Simulation summary

Crystal  System  Functional  Remark  Result
gas-phase reaction MoH2Cp2 + SiH3NHSiH3 → MoH(N(SiH3)2)Cp2 + H2  second reactant: a molecular model of an imide bridge; surface modeled: silicon nitride  ωB97M-V//ωB97X-D3(BJ)  -  Eckart tunnelling correction κ for the highest-energy TS at 100 °C 1.3; Eckart tunnelling correction κ for the highest-energy TS at 200 °C 1.2; Eckart tunnelling correction κ for the highest-energy TS at 300 °C 1.1; Eckart tunnelling correction κ for the highest-energy TS at 400 °C 1.1
gas-phase reaction SiCl(CH3)3 + Si(OH)(CH3)(OSiH3)2 → Si(CH3)(OSiH3)2(OSi(CH3)3) + HCl  second reactant: a molecular model of a silanol beside a methyl; surface modeled: a low-k organosilicate  ωB97M-V//ωB97X-D3(BJ)  -  Eckart tunnelling correction κ for the highest-energy TS at 100 °C 1; Eckart tunnelling correction κ for the highest-energy TS at 200 °C 1; Eckart tunnelling correction κ for the highest-energy TS at 300 °C 1; Eckart tunnelling correction κ for the highest-energy TS at 400 °C 1
bimolecular gas-phase exchange SiBr$_{4}$ + SiH$_{2}$Cl$_{2}$ → SiBr$_{3}$Cl + SiH$_{2}$BrCl  -  ωB97M-V//ωB97X-D3(BJ)  -  Eckart tunnelling correction κ for the highest-energy TS at 100 °C 1; Eckart tunnelling correction κ for the highest-energy TS at 200 °C 1; Eckart tunnelling correction κ for the highest-energy TS at 300 °C 1; Eckart tunnelling correction κ for the highest-energy TS at 400 °C 1
gas-phase oxidative addition Rh(MeCp) + H2O → RhH(MeCp)(OH)  -  ωB97M-V//ωB97X-D3(BJ)  -  Eckart transmission coefficient at 100 °C for the highest-energy transition state of the singlet path 2.7; Eckart transmission coefficient at 200 °C for the highest-energy transition state of the singlet path 1.8; Eckart transmission coefficient at 300 °C for the highest-energy transition state of the singlet path 1.5; Eckart transmission coefficient at 400 °C for the highest-energy transition state of the singlet path 1.3
gas-phase reaction CH3C(O)OH + SiH(NH2)3 → H2 + Si(NH2)3(OC(O)(CH3))  second reactant: a molecular model of a hydride on nitride; surface modeled: silicon nitride  ωB97M-V//ωB97X-D3(BJ)  -  Eckart tunnelling correction κ for the highest-energy TS at 100 °C 1; Eckart tunnelling correction κ for the highest-energy TS at 200 °C 1; Eckart tunnelling correction κ for the highest-energy TS at 300 °C 1; Eckart tunnelling correction κ for the highest-energy TS at 400 °C 1
bimolecular gas-phase exchange SiHCl$_{3}$ + TiCl$_{4}$ → SiCl$_{4}$ + TiHCl$_{3}$  -  ωB97M-V//ωB97X-D3(BJ)  -  Eckart tunnelling correction κ for the highest-energy TS at 100 °C 1; Eckart tunnelling correction κ for the highest-energy TS at 200 °C 1; Eckart tunnelling correction κ for the highest-energy TS at 300 °C 1; Eckart tunnelling correction κ for the highest-energy TS at 400 °C 1
gas-phase ligand-exchange reaction HfI$_{4}$ + SiH$_{3}$N(CH$_{3}$)$_{2}$ → Hf(N(CH$_{3}$)$_{2}$)I3 + SiH$_{3}$I  -  ωB97M-V//ωB97X-D3(BJ)  -  Eckart tunnelling correction κ for the highest-energy TS at 100 °C 1; Eckart tunnelling correction κ for the highest-energy TS at 200 °C 1; Eckart tunnelling correction κ for the highest-energy TS at 300 °C 1; Eckart tunnelling correction κ for the highest-energy TS at 400 °C 1
bimolecular gas-phase exchange IrF$_{6}$ + BCl$_{3}$ → IrClF$_{5}$ + BCl$_{2}$F  -  ωB97M-V//ωB97X-D3(BJ)  -  Eckart tunnelling correction κ for the highest-energy TS at 100 °C 1; Eckart tunnelling correction κ for the highest-energy TS at 200 °C 1; Eckart tunnelling correction κ for the highest-energy TS at 300 °C 1; Eckart tunnelling correction κ for the highest-energy TS at 400 °C 1
gas-phase ligand exchange RhCp(CO)2 + AlH3 → RhH(CO)2 + AlH2Cp  -  ωB97M-V//ωB97X-D3(BJ)  -  Eckart tunnelling correction κ for the highest-energy TS at 100 °C 1; Eckart tunnelling correction κ for the highest-energy TS at 200 °C 1; Eckart tunnelling correction κ for the highest-energy TS at 300 °C 1; Eckart tunnelling correction κ for the highest-energy TS at 400 °C 1
the gas-phase ligand exchange SnCl4 + SiH2Cl2 → SnHCl3 + SiHCl3  -  ωB97M-V//ωB97X-D3(BJ)  -  Eckart tunnelling correction κ for the highest-energy TS at 100 °C 1; Eckart tunnelling correction κ for the highest-energy TS at 200 °C 1; Eckart tunnelling correction κ for the highest-energy TS at 300 °C 1; Eckart tunnelling correction κ for the highest-energy TS at 400 °C 1
protonolysis reaction Ni(CH$_{2}$CHCH$_{2}$)$_{2}$(g) + HCl(g) → Ni(CH$_{2}$CHCH$_{2}$)Cl(g) + CH$_{3}$CHCH$_{2}$(g)  -  ωB97M-V//ωB97X-D3(BJ)  -  Eckart tunnelling correction κ for the highest-energy TS at 100 °C 2.2; Eckart tunnelling correction κ for the highest-energy TS at 200 °C 1.6; Eckart tunnelling correction κ for the highest-energy TS at 300 °C 1.4; Eckart tunnelling correction κ for the highest-energy TS at 400 °C 1.3
gas-phase reaction HfCp2Cl2 + C6H5OH → Hf(OC6H5)CpCl2 + CpH  second reactant: a molecular model of a phenolic hydroxyl; surface modeled: an oxidised carbon mask, or a resist  ωB97M-V//ωB97X-D3(BJ)  -  Eckart tunnelling correction κ for the highest-energy TS at 100 °C 3.4; Eckart tunnelling correction κ for the highest-energy TS at 200 °C 2; Eckart tunnelling correction κ for the highest-energy TS at 300 °C 1.6; Eckart tunnelling correction κ for the highest-energy TS at 400 °C 1.4
bimolecular gas-phase exchange Rh(CH$_{2}$CHCH$_{2}$)$_{3}$ + BH$_{3}$ → RhH(CH$_{2}$CHCH$_{2}$)$_{2}$ + BH$_{2}$CH$_{2}$CHCH$_{2}$  -  ωB97M-V//ωB97X-D3(BJ)  -  Eckart tunnelling correction κ for the highest-energy TS at 100 °C 1; Eckart tunnelling correction κ for the highest-energy TS at 200 °C 1; Eckart tunnelling correction κ for the highest-energy TS at 300 °C 1; Eckart tunnelling correction κ for the highest-energy TS at 400 °C 1
gas-phase protolysis Mo(N(CH3)2)4 + HCl → Mo(N(CH3)2)3Cl + HN(CH3)2  -  ωB97M-V//ωB97X-D3(BJ)  -  Eckart tunnelling correction κ for the highest-energy TS at 100 °C 1; Eckart tunnelling correction κ for the highest-energy TS at 200 °C 1; Eckart tunnelling correction κ for the highest-energy TS at 300 °C 1; Eckart tunnelling correction κ for the highest-energy TS at 400 °C 1
gas-phase abstraction Ru(Me-amd)2(CO)2 + H → Ru(CH3NC(CH3)NCH2)(Me-amd)(CO)2 + H2  Me-amd: N,N'-dimethylacetamidinate  ωB97M-V//ωB97X-D3(BJ)  -  Eckart tunnelling correction κ for the highest-energy TS at 100 °C 1.6; Eckart tunnelling correction κ for the highest-energy TS at 200 °C 1.4; Eckart tunnelling correction κ for the highest-energy TS at 300 °C 1.2; Eckart tunnelling correction κ for the highest-energy TS at 400 °C 1.2
the gas-phase addition OsO4 + H2O → OsO3(OH)2  -  ωB97M-V//ωB97X-D3(BJ)  -  Eckart tunnelling correction κ for the highest-energy TS at 100 °C 2.5; Eckart tunnelling correction κ for the highest-energy TS at 200 °C 1.7; Eckart tunnelling correction κ for the highest-energy TS at 300 °C 1.4; Eckart tunnelling correction κ for the highest-energy TS at 400 °C 1.3
gas-phase oxidative addition of CH$_{3}$CH$_{2}$I to RhCl(CO)$_{2}$ to form Rh(C$_{2}$H$_{5}$)ClI(CO)$_{2}$  -  ωB97M-V//ωB97X-D3(BJ)  -  Eckart tunnelling correction κ for the highest-energy TS at 100 °C 1.1; Eckart tunnelling correction κ for the highest-energy TS at 200 °C 1; Eckart tunnelling correction κ for the highest-energy TS at 300 °C 1; Eckart tunnelling correction κ for the highest-energy TS at 400 °C 1
the gas-phase protolysis ZnCl2 + HCOOH → Zn(HCOO)Cl + HCl  -  ωB97M-V//ωB97X-D3(BJ)  -  Eckart tunnelling correction κ for the highest-energy TS at 100 °C 1; Eckart tunnelling correction κ for the highest-energy TS at 200 °C 1; Eckart tunnelling correction κ for the highest-energy TS at 300 °C 1; Eckart tunnelling correction κ for the highest-energy TS at 400 °C 1
homogeneous gas reaction MoCl$_{4}$ + SiH$_{3}$ → MoCl$_{3}$ + SiH$_{3}$Cl (abstraction route)  -  ωB97M-V//ωB97X-D3(BJ)  -  Eckart tunnelling correction κ for the highest-energy TS at 100 °C 1; Eckart tunnelling correction κ for the highest-energy TS at 200 °C 1; Eckart tunnelling correction κ for the highest-energy TS at 300 °C 1; Eckart tunnelling correction κ for the highest-energy TS at 400 °C 1
bimolecular gas-phase exchange SiHCl$_{3}$ + AlH(CH$_{3}$)$_{2}$ → SiH$_{2}$Cl$_{2}$ + Al(CH$_{3}$)$_{2}$Cl  -  ωB97M-V//ωB97X-D3(BJ)  -  Eckart tunnelling correction κ for the highest-energy TS at 100 °C 1; Eckart tunnelling correction κ for the highest-energy TS at 200 °C 1; Eckart tunnelling correction κ for the highest-energy TS at 300 °C 1; Eckart tunnelling correction κ for the highest-energy TS at 400 °C 1
gas-phase reaction HfCpCl3 + cyclo[OSiH2OSiH2] → Hf(OSiH2OSiH2Cl)CpCl2  second reactant: a molecular model of a siloxane ring of two Si; surface modeled: silica  ωB97M-V//ωB97X-D3(BJ)  -  Eckart tunnelling correction κ for the highest-energy TS at 100 °C 1; Eckart tunnelling correction κ for the highest-energy TS at 200 °C 1; Eckart tunnelling correction κ for the highest-energy TS at 300 °C 1; Eckart tunnelling correction κ for the highest-energy TS at 400 °C 1
bimolecular gas-phase exchange Al(CH$_{3}$)$_{2}$Cl + Si$_{2}$H$_{6}$ → AlH(CH$_{3}$)Cl + CH$_{3}$SiH$_{2}$SiH$_{3}$  -  ωB97M-V//ωB97X-D3(BJ)  -  Eckart tunnelling correction κ for the highest-energy TS at 100 °C 1.1; Eckart tunnelling correction κ for the highest-energy TS at 200 °C 1.1; Eckart tunnelling correction κ for the highest-energy TS at 300 °C 1; Eckart tunnelling correction κ for the highest-energy TS at 400 °C 1
gas-phase protolysis WH2Cp2 + HI → WHCp2I + H2  -  ωB97M-V//ωB97X-D3(BJ)  -  Eckart tunnelling correction κ for the highest-energy TS at 100 °C 1.3; Eckart tunnelling correction κ for the highest-energy TS at 200 °C 1.2; Eckart tunnelling correction κ for the highest-energy TS at 300 °C 1.1; Eckart tunnelling correction κ for the highest-energy TS at 400 °C 1.1
homogeneous gas reaction WCl$_{6}$ + CH$_{3}$ → WCl$_{5}$ + CH$_{3}$Cl (abstraction route)  -  ωB97M-V//ωB97X-D3(BJ)  -  Eckart tunnelling correction κ for the highest-energy TS at 100 °C 1; Eckart tunnelling correction κ for the highest-energy TS at 200 °C 1; Eckart tunnelling correction κ for the highest-energy TS at 300 °C 1; Eckart tunnelling correction κ for the highest-energy TS at 400 °C 1
the gas-phase ligand exchange Ru(EtCp)(dmpd) + Al(CH3)3 → Ru(dmpd)(CH3) + Al(EtCp)(CH3)2  dmpd: 2,4-dimethylpentadienyl  ωB97M-V//ωB97X-D3(BJ)  -  Eckart tunnelling correction κ for the highest-energy TS at 100 °C 1; Eckart tunnelling correction κ for the highest-energy TS at 200 °C 1; Eckart tunnelling correction κ for the highest-energy TS at 300 °C 1; Eckart tunnelling correction κ for the highest-energy TS at 400 °C 1
the gas-phase silylation TaF5 + Si2Cl6 → Ta(SiCl3)F4 + SiCl3F  -  ωB97M-V//ωB97X-D3(BJ)  -  Eckart tunnelling correction κ for the highest-energy TS at 100 °C 1; Eckart tunnelling correction κ for the highest-energy TS at 200 °C 1; Eckart tunnelling correction κ for the highest-energy TS at 300 °C 1; Eckart tunnelling correction κ for the highest-energy TS at 400 °C 1
the gas-phase oxygen transfer Ru(dmbd)(CO)2 + N2O → RuO(dmbd)(CO)2 + N2  dmbd: 2,3-dimethylbutadiene  ωB97M-V//ωB97X-D3(BJ)  spin-contaminated  Eckart tunnelling correction κ for the highest-energy TS at 100 °C 1.3; Eckart tunnelling correction κ for the highest-energy TS at 200 °C 1.2; Eckart tunnelling correction κ for the highest-energy TS at 300 °C 1.1; Eckart tunnelling correction κ for the highest-energy TS at 400 °C 1.1
gas-phase abstraction Ir(MeCp)(chd) + O → Ir(cyclo[C(CH2)CHCHCHCH])(chd) + OH  chd: 1,3-cyclohexadiene  ωB97M-V//ωB97X-D3(BJ)  -  Eckart tunnelling correction κ for the highest-energy TS at 100 °C 1.7; Eckart tunnelling correction κ for the highest-energy TS at 200 °C 1.4; Eckart tunnelling correction κ for the highest-energy TS at 300 °C 1.3; Eckart tunnelling correction κ for the highest-energy TS at 400 °C 1.2
silylation channel of the gas-phase MoO$_{2}$Cl$_{2}$ + SiH$_{2}$Cl$_{2}$ reaction leading to MoO$_{2}$(SiHCl$_{2}$)Cl + HCl  -  ωB97M-V//ωB97X-D3(BJ)  -  Eckart tunnelling correction κ for the highest-energy TS at 100 °C 1.2; Eckart tunnelling correction κ for the highest-energy TS at 200 °C 1.1; Eckart tunnelling correction κ for the highest-energy TS at 300 °C 1.1; Eckart tunnelling correction κ for the highest-energy TS at 400 °C 1.1
NH$_{3}$ oxidative addition at Rh(Me-amd)(CO)$_{2}$ forming RhH(Me-amd)(NH$_{2}$)(CO)$_{2}$ in the gas phase  Me-amd: N,N'-dimethylacetamidinate  ωB97M-V//ωB97X-D3(BJ)  -  Eckart tunnelling correction κ for the highest-energy TS at 100 °C 2.9; Eckart tunnelling correction κ for the highest-energy TS at 200 °C 1.9; Eckart tunnelling correction κ for the highest-energy TS at 300 °C 1.5; Eckart tunnelling correction κ for the highest-energy TS at 400 °C 1.3
gas-phase abstraction Ru(EtCp)2 + H → Ru(cyclo[C(CHCH3)CHCHCHCH])(EtCp) + H2  -  ωB97M-V//ωB97X-D3(BJ)  -  Eckart tunnelling correction κ for the highest-energy TS at 100 °C 3.4; Eckart tunnelling correction κ for the highest-energy TS at 200 °C 2.1; Eckart tunnelling correction κ for the highest-energy TS at 300 °C 1.7; Eckart tunnelling correction κ for the highest-energy TS at 400 °C 1.5
protonolysis reaction RhF$_{6}$(g) + N$_{2}$H$_{4}$(g) → Rh(NH$_{2}$NH)F$_{5}$(g) + HF(g)  -  ωB97M-V//ωB97X-D3(BJ)  -  Eckart tunnelling correction κ for the highest-energy TS at 100 °C 1; Eckart tunnelling correction κ for the highest-energy TS at 200 °C 1; Eckart tunnelling correction κ for the highest-energy TS at 300 °C 1; Eckart tunnelling correction κ for the highest-energy TS at 400 °C 1